First-principles data

rev-vdW-DF2 run on Rh(EtCp)(CO)2 adsorbed on Rh(111) precovered with 5.7 NH per nm², in-plane cell area 1.57 nm² finished: minimum Rh-Rh bond length between adsorbate and surface = 2.70 Å, minimum adsorbate–surface C–Rh distance = 1.94 Å, longest intra-adsorbate C-C bond length = 1.53 Å, max. Rh-C bond length (adsorbate) = 2.33 Å, intramolecular C–O bond length of the adsorbed species = 1.19 Å